the reaction Ru(C6H6)(tmm)* → Ru(CH2C(CH)CH2)(C6H6)* + H* on Ru(0001) precovered with 10.1 H per nm², 1.59 nm² cell, tmm: trimethylenemethane | harmonic transition-state theory on r2SCAN+rVV10//rev-vdW-DF2 (remark: the same calculation in rev-vdW-DF2 missed its lab check on clean surfaces' barriers; the search may have missed a lower arrangement of the layer; may be too fast, as any rise to the separated fragments isn't counted) | 200 °C forward rate constant, log10(k/s⁻¹): 6.8 | 300 °C forward rate constant, log10(k/s⁻¹): 7.8 | 400 °C forward rate constant, log10(k/s⁻¹): 8.6
Al3Ti(110) surface reaction AlI3* → AlI2* + I* (Al-terminated slab, 17.1 at./nm² of preadsorbed Al), supercell area of 1.4 nm² | harmonic transition-state theory on optB88-vdW//rev-vdW-DF2 (remark: the same calculation in rev-vdW-DF2 missed its lab check on clean surfaces' barriers; the surface itself rearranges; may be too fast, as any rise to the separated fragments isn't counted) | 200 °C forward rate constant, log10(k/s⁻¹): 11.6 | 300 °C forward rate constant, log10(k/s⁻¹): 11.7 | 400 °C forward rate constant, log10(k/s⁻¹): 11.9
surface reaction TiF4* + H* → TiF3* + HF* on an Si/Ti-terminated C54-TiSi2(131) slab in the a < b < c axis setting | harmonic transition-state theory on RPBE//rev-vdW-DF2 (remark: the saddle is only one stage's, and another may be higher; DFT didn't follow the whole path) | base-10 logarithm of the per-site forward rate constant in s⁻¹ at 200 °C and unit coverages: 2.8 | base-10 logarithm of the per-site forward rate constant in s⁻¹ at 300 °C and unit coverages: 4.8 | base-10 logarithm of the per-site forward rate constant in s⁻¹ at 400 °C and unit coverages: 6.2 | log10 of the reverse reaction rate per site in s⁻¹ at unit coverages and 300 °C: 8.6
reaction Hf(CH3)(Cp)* → Hf(Cp)* + CH3* on Hf/N-terminated HfN(100) | harmonic transition-state theory on rev-vdW-DF2 (remark: this method missed its lab check on barriers) | 200 °C forward rate constant, log10(k/s⁻¹): -1.1 | 300 °C forward rate constant, log10(k/s⁻¹): 1.3 | 400 °C forward rate constant, log10(k/s⁻¹): 3.0 | log10 of the reverse reaction rate per site in s⁻¹ at unit coverages and 300 °C: 7.7
Si3H8* → SiH3SiHSiH3* + H* on I-precovered, Si-terminated NbSi2(10-12) (5.2 I/nm²), supercell area of 1.53 nm² | harmonic transition-state theory on r2SCAN+rVV10//rev-vdW-DF2 (remark: the same calculation in rev-vdW-DF2 missed its lab check on clean surfaces' barriers; an adsorbed state may be short-lived; the layer rearranges into a higher form than its reference, and a lower one may exist) | 200 °C forward rate constant, log10(k/s⁻¹): 7.6 | 300 °C forward rate constant, log10(k/s⁻¹): 8.2 | 400 °C forward rate constant, log10(k/s⁻¹): 8.7
reaction Pt(CH3)2(CO)2* → Pt(CH3)2(CO)* + CO* on Si-terminated PtSi(011) (axes b < a < c) precovered with 3.8 N(CH3)2 per nm², supercell area of 1.58 nm² | harmonic transition-state theory on RPBE//rev-vdW-DF2 (remark: may be too fast, as any rise to the separated fragments isn't counted; the reactant is unbound in this method, so this means little) | 200 °C forward rate constant, log10(k/s⁻¹): 8.6 | 300 °C forward rate constant, log10(k/s⁻¹): 9.5 | 400 °C forward rate constant, log10(k/s⁻¹): 10.2
the reaction SiH4* + Br* → SiH3* + HBr* on Mo/Si-terminated tetragonal MoSi2(110) | harmonic transition-state theory on r2SCAN+rVV10//rev-vdW-DF2 (remark: the same calculation in rev-vdW-DF2 missed its lab check on barriers) | base-10 logarithm of the per-site forward rate constant in s⁻¹ at 200 °C and unit coverages: -1.7 | base-10 logarithm of the per-site forward rate constant in s⁻¹ at 300 °C and unit coverages: 1.0 | base-10 logarithm of the per-site forward rate constant in s⁻¹ at 400 °C and unit coverages: 2.8 | log10 of the reverse reaction rate per site in s⁻¹ at unit coverages and 300 °C: 13.0
the reaction CCCH2CH2C(O)O* → CCCH2CH2CO* + O* on Ir(100) | harmonic transition-state theory on optB88-vdW//rev-vdW-DF2 (remark: the same calculation in rev-vdW-DF2 missed its lab check on barriers) | 200 °C forward rate constant, log10(k/s⁻¹): 9.1 | 300 °C forward rate constant, log10(k/s⁻¹): 9.6 | 400 °C forward rate constant, log10(k/s⁻¹): 10.0 | log10 of the reverse reaction rate per site in s⁻¹ at unit coverages and 300 °C: 8.0
elementary step N2H4* → NH2NH* + H* on Cl-covered Mo(321) with 7.2 preadsorbed Cl atoms per nm², supercell area of 1.11 nm² | harmonic transition-state theory on r2SCAN+rVV10//rev-vdW-DF2 (remark: the same calculation in rev-vdW-DF2 missed its lab check on clean surfaces' barriers) | 200 °C forward rate constant, log10(k/s⁻¹): 7.9 | 300 °C forward rate constant, log10(k/s⁻¹): 8.8 | 400 °C forward rate constant, log10(k/s⁻¹): 9.4 | log10 of the reverse reaction rate per site in s⁻¹ at unit coverages and 300 °C: 2.5
the reaction Al(iPr-amd)(C2H5)* → Al(C2H5)* + iPr-amd* on Al/Cu-terminated θ-CuAl2(101), iPr-amd: N,N'-diisopropylacetamidinate | harmonic transition-state theory on r2SCAN+rVV10//rev-vdW-DF2 (remark: the same calculation in rev-vdW-DF2 missed its lab check on barriers; a much lower path may exist; DFT didn't follow the whole path) | 200 °C forward rate constant, log10(k/s⁻¹): -3.0 | 300 °C forward rate constant, log10(k/s⁻¹): -0.3 | 400 °C forward rate constant, log10(k/s⁻¹): 1.6 | log10 of the reverse reaction rate per site in s⁻¹ at unit coverages and 300 °C: 2.0
decomposition of Al(C2H5)2(Cp)* into Al(C2H5)2* and (Cp)* on Al/Ru-terminated RuAl(110) | harmonic transition-state theory on r2SCAN+rVV10//rev-vdW-DF2 (remark: the same calculation in rev-vdW-DF2 missed its lab check on barriers; an adsorbate's ring lies on the surface, and has nearly left its metal; the slab's lower magnetic state isn't used) | 200 °C forward rate constant, log10(k/s⁻¹): 10.7 | 300 °C forward rate constant, log10(k/s⁻¹): 11.3 | 400 °C forward rate constant, log10(k/s⁻¹): 11.7
COH* → CO* + H* on the Al-terminated NiAl(100) surface | harmonic transition-state theory on RPBE//rev-vdW-DF2 (remark: only an estimate, as no saddle converged) | 200 °C forward rate constant, log10(k/s⁻¹): 2.4 | 300 °C forward rate constant, log10(k/s⁻¹): 4.0 | 400 °C forward rate constant, log10(k/s⁻¹): 5.2 | log10 of the reverse reaction rate per site in s⁻¹ at unit coverages and 300 °C: -4.1
the reaction CH3OH* → CH2OH* + H* on Rh(111) precovered with 1.3 acac per nm², 1.57 nm² cell, acac: acetylacetonate | harmonic transition-state theory on rev-vdW-DF2 (remark: this method missed its lab check on clean surfaces' barriers) | 200 °C forward rate constant, log10(k/s⁻¹): 6.9 | 300 °C forward rate constant, log10(k/s⁻¹): 7.9 | 400 °C forward rate constant, log10(k/s⁻¹): 8.6 | log10 of the reverse reaction rate per site in s⁻¹ at unit coverages and 300 °C: 7.5
CH3N(CH3)CH2CH2* → N(CH3)2* + C2H4* on Al-terminated Ni2Al3(10-11) | harmonic transition-state theory on rev-vdW-DF2 (remark: this method missed its lab check on barriers) | 200 °C forward rate constant, log10(k/s⁻¹): 2.3 | 300 °C forward rate constant, log10(k/s⁻¹): 4.5 | 400 °C forward rate constant, log10(k/s⁻¹): 6.0 | log10 of the reverse reaction rate per site in s⁻¹ at unit coverages and 300 °C: -4.5
reaction NiCp2* → Ni(cyclo[CCHCHCHCH])(Cp)* + H* on Ni/Si-terminated NiSi(111) precovered with 2.6 N(CH3)2 per nm², supercell area of 1.54 nm² | harmonic transition-state theory on rev-vdW-DF2 (remark: this method missed its lab check on clean surfaces' barriers; may be too fast, as any rise to the separated fragments isn't counted) | 200 °C forward rate constant, log10(k/s⁻¹): 7.3 | 300 °C forward rate constant, log10(k/s⁻¹): 8.4 | 400 °C forward rate constant, log10(k/s⁻¹): 9.3
WF6* dissociation into WF5* and F* on the Si-terminated (112) surface of tetragonal WSi2 with 7.2 preadsorbed H atoms per nm², supercell area of 1.24 nm² | harmonic transition-state theory on r2SCAN+rVV10//rev-vdW-DF2 (remark: the same calculation in rev-vdW-DF2 missed its lab check on clean surfaces' barriers; the layer rearranges into a higher form than its reference, and a lower one may exist; only an estimate, as no saddle converged; may be too fast, as any rise to the separated fragments isn't counted) | 200 °C forward rate constant, log10(k/s⁻¹): 4.6 | 300 °C forward rate constant, log10(k/s⁻¹): 5.9 | 400 °C forward rate constant, log10(k/s⁻¹): 6.8
reaction Al(EtCp)Cl* → AlCl* + (EtCp)* on Al/Co-terminated CoAl(110) | harmonic transition-state theory on optB88-vdW//rev-vdW-DF2 (remark: the same calculation in rev-vdW-DF2 missed its lab check on barriers; an adsorbate's ring lies on the surface, and has nearly left its metal) | 200 °C forward rate constant, log10(k/s⁻¹): 8.2 | 300 °C forward rate constant, log10(k/s⁻¹): 9.1 | 400 °C forward rate constant, log10(k/s⁻¹): 9.7
elementary step AlFI* → AlF* + I* on D0₂₃-type ZrAl3(110) with Al termination | harmonic transition-state theory on optB88-vdW//rev-vdW-DF2 (remark: the same calculation in rev-vdW-DF2 missed its lab check on barriers) | 200 °C forward rate constant, log10(k/s⁻¹): 11.0 | 300 °C forward rate constant, log10(k/s⁻¹): 11.4 | 400 °C forward rate constant, log10(k/s⁻¹): 11.6 | log10 of the reverse reaction rate per site in s⁻¹ at unit coverages and 300 °C: 11.7
H-elimination step cyclo[CH2CH2CH2CH2CH2CH]* → cyclo[CH2CH2CH2CH2CHCH]* + H* on a Ti5Si3(0001) slab with Si/Ti termination | harmonic transition-state theory on RPBE//rev-vdW-DF2 (remark: the program warned about an electronic state) | 200 °C forward rate constant, log10(k/s⁻¹): 3.4 | 300 °C forward rate constant, log10(k/s⁻¹): 5.2 | 400 °C forward rate constant, log10(k/s⁻¹): 6.4 | log10 of the reverse reaction rate per site in s⁻¹ at unit coverages and 300 °C: 0.8
the reaction Ta(CH3)3Cl2* → Ta(CH3)3Cl* + Cl* on Si-terminated TaSi2(10-12) precovered with 6.5 CH3 per nm², 1.53 nm² cell | harmonic transition-state theory on optB88-vdW//rev-vdW-DF2 (remark: the same calculation in rev-vdW-DF2 missed its lab check on clean surfaces' barriers; the surface itself rearranges; the saddle has no imaginary mode on a rigid slab; the layer rearranges into a higher form than its reference, and a lower one may exist; may be too fast, as any rise to the separated fragments isn't counted) | 200 °C forward rate constant, log10(k/s⁻¹): -13.3 | 300 °C forward rate constant, log10(k/s⁻¹): -9.6 | 400 °C forward rate constant, log10(k/s⁻¹): -7.1
reaction Ti(N(CH3)2)2Cl2* → Ti(N(CH3)2)2Cl* + Cl* on Al-terminated γ-TiAl(110) precovered with 7.3 Cl per nm², supercell area of 1.37 nm² | harmonic transition-state theory on r2SCAN+rVV10//rev-vdW-DF2 (remark: the same calculation in rev-vdW-DF2 missed its lab check on clean surfaces' barriers; the surface itself rearranges; the layer rearranges into a lower form than its reference; the layer has a lower arrangement that the search missed; the saddle has no imaginary mode on a rigid slab; counts from the reactant's rearranged layer; the top may be too high, as its layer is in a higher form than the reactant's; the search may have missed a lower arrangement of the layer; may include a further rebuilding of the surface; the layer is metastable; the slab's lower magnetic state isn't used; may be too fast, as any rise to the separated fragments isn't counted) | 200 °C forward rate constant, log10(k/s⁻¹): 2.8 | 300 °C forward rate constant, log10(k/s⁻¹): 3.6 | 400 °C forward rate constant, log10(k/s⁻¹): 4.2
TaI* dissociation to Ta* + I* on Al-terminated Al3Ta(110) at a preadsorbed C density of 9.3 nm⁻², supercell area of 1.4 nm² | harmonic transition-state theory on RPBE//rev-vdW-DF2 (remark: the surface itself rearranges; the layer rearranges into a lower form than its reference; the layer has a lower arrangement that the search missed; counts from the reactant's rearranged layer; the search may have missed a lower arrangement of the layer; may include a further rebuilding of the surface) | 200 °C forward rate constant, log10(k/s⁻¹): 6.2 | 300 °C forward rate constant, log10(k/s⁻¹): 7.3 | 400 °C forward rate constant, log10(k/s⁻¹): 8.0
CH3CH(CH3)NCCH3* → CH3CH(CH3)NCCH2* + H* step on a η2-CuAl(001) slab with Al/Cu termination, Miller indices referred to axes b < c < a | harmonic transition-state theory on RPBE//rev-vdW-DF2 | 200 °C forward rate constant, log10(k/s⁻¹): 0.4 | 300 °C forward rate constant, log10(k/s⁻¹): 2.5 | 400 °C forward rate constant, log10(k/s⁻¹): 3.9 | log10 of the reverse reaction rate per site in s⁻¹ at unit coverages and 300 °C: 4.9
decomposition of chemisorbed or physisorbed SiCl2F2 to surface-bound SiCl2F and F on Co/Si-terminated CoSi2(110) | harmonic transition-state theory on RPBE//rev-vdW-DF2 (remark: DFT didn't follow the whole path; the reactant is unbound in this method, so this means little) | 200 °C forward rate constant, log10(k/s⁻¹): -1.6 | 300 °C forward rate constant, log10(k/s⁻¹): 0.8 | 400 °C forward rate constant, log10(k/s⁻¹): 2.4
SiH4* ⟶ SiH3* + H* on a 8.9 nm⁻² Cl-precovered, Si-terminated IrSi(011) surface (b < a < c), supercell area of 1.57 nm² | harmonic transition-state theory on optB88-vdW//rev-vdW-DF2 (remark: the same calculation in rev-vdW-DF2 missed its lab check on clean surfaces' barriers) | 200 °C forward rate constant, log10(k/s⁻¹): 4.0 | 300 °C forward rate constant, log10(k/s⁻¹): 5.0 | 400 °C forward rate constant, log10(k/s⁻¹): 5.7 | log10 of the reverse reaction rate per site in s⁻¹ at unit coverages and 300 °C: -1.6
surface reaction HCOO_ads → CO2_ads + H_ads on single-crystal Pt(111) | harmonic transition-state theory on r2SCAN+rVV10//rev-vdW-DF2 (remark: the same calculation in rev-vdW-DF2 missed its lab check on barriers) | 200 °C forward rate constant, log10(k/s⁻¹): 3.1 | 300 °C forward rate constant, log10(k/s⁻¹): 4.9 | 400 °C forward rate constant, log10(k/s⁻¹): 6.2 | log10 of the reverse reaction rate per site in s⁻¹ at unit coverages and 300 °C: -1.5
elementary step Si(CH3)3(N(C(CH3)(NCH3))(CH3))* → Si(CH3)2(N(C(CH3)(NCH3))(CH3))* + CH3* on a Co(0001) slab | harmonic transition-state theory on optB88-vdW//rev-vdW-DF2 (remark: the same calculation in rev-vdW-DF2 missed its lab check on barriers) | 200 °C forward rate constant, log10(k/s⁻¹): 2.6 | 300 °C forward rate constant, log10(k/s⁻¹): 4.3 | 400 °C forward rate constant, log10(k/s⁻¹): 5.4 | log10 of the reverse reaction rate per site in s⁻¹ at unit coverages and 300 °C: -2.1 | log10 of the reaction probability per incident gas molecule at 300 °C: -4.6
transfer of one hydrogen atom from SiHCl3* to the surface, leaving SiCl3*, on Co/Si-terminated CoSi(100) at an initial coverage of 20.5 Co* per nm², supercell area of 1.17 nm² | harmonic transition-state theory on RPBE//rev-vdW-DF2 (remark: it may split as it lands; the path may rise further; only an estimate, as no saddle converged; may be too fast, as any rise to the separated fragments isn't counted; further bonds break past the saddle; the reactant is unbound in this method, so this means little) | 200 °C forward rate constant, log10(k/s⁻¹): 2.8 | 300 °C forward rate constant, log10(k/s⁻¹): 4.4 | 400 °C forward rate constant, log10(k/s⁻¹): 5.5
reaction Al(N(CH3)2)3* → Al(N(CH3)2)2* + N(CH3)2* on Al/Sc-terminated Al3Sc(111) precovered with 2.0 acac per nm², 2.03 nm² cell, acac: acetylacetonate | harmonic transition-state theory on RPBE//rev-vdW-DF2 (remark: the layer rearranges into a higher form than its reference, and a lower one may exist; may be too fast, as any rise to the separated fragments isn't counted; the reactant is unbound in this method, so this means little) | 200 °C forward rate constant, log10(k/s⁻¹): 5.3 | 300 °C forward rate constant, log10(k/s⁻¹): 6.6 | 400 °C forward rate constant, log10(k/s⁻¹): 7.6
NiSi2(111) surface reaction Si3H8* → SiH3SiHSiH3* + H* (Si-terminated slab, 15.6 at./nm² of preadsorbed Si), supercell area of 1.15 nm² | harmonic transition-state theory on rev-vdW-DF2 (remark: this method missed its lab check on clean surfaces' barriers) | 200 °C forward rate constant, log10(k/s⁻¹): 6.7 | 300 °C forward rate constant, log10(k/s⁻¹): 7.8 | 400 °C forward rate constant, log10(k/s⁻¹): 8.5 | log10 of the reaction probability per incident gas molecule at 300 °C: -5.0
reaction W((CH3)3CN)* → W(CH3C(CH2)(CH3)N)* + H* on W(110) | harmonic transition-state theory on r2SCAN+rVV10//rev-vdW-DF2 (remark: the same calculation in rev-vdW-DF2 missed its lab check on barriers; a bond is so stretched that an adsorbate may be little more than its pieces; a ligand is bound by another atom than usual; the barrier may be too low, as DFT didn't follow the whole path) | 200 °C forward rate constant, log10(k/s⁻¹): 6.3 | 300 °C forward rate constant, log10(k/s⁻¹): 7.4 | 400 °C forward rate constant, log10(k/s⁻¹): 8.2
reaction ScCp2Cl* → ScCpCl* + (Cp)* on Sc/Si-terminated ScSi(010) (axes c < a < b) | harmonic transition-state theory on RPBE//rev-vdW-DF2 (remark: DFT didn't follow the whole path) | 200 °C forward rate constant, log10(k/s⁻¹): 10.9 | 300 °C forward rate constant, log10(k/s⁻¹): 11.4 | 400 °C forward rate constant, log10(k/s⁻¹): 11.7 | log10 of the reverse reaction rate per site in s⁻¹ at unit coverages and 300 °C: 8.2 | log10 of the reaction probability per incident gas molecule at 300 °C: -1.5